Simulation summary

| crystal | symmetry | system | theory | remark | result |
|---|---|---|---|---|---|
| Hf$_{2}$RuRh | P4/mmm | (110) facet, 4.5 Å thin film | vdW-DF3-opt2 | - | N(E) within ~0.2 eV of E$_{F}$ 0.712 states/eV per atom |
| Rh$_{3}$NiZn$_{4}$ | P4/mmm | Ga incorporated on the Zn sublattice (14-fold site), 25% Ga doping | PBEsol | - | N(E) within ~0.4 eV of E$_{F}$ 0.490 states/eV per atom |
| Pd$_{2}$Ag$_{7}$ | P$\bar{3}$1m | - | r2SCAN+SOC | doubtful | N(E) within ~0.2 eV of E$_{F}$ 0.323 states/eV per atom |
| HgI2 | - | sheet | r2SCAN+rVV10 | - | IP 6.66 eV |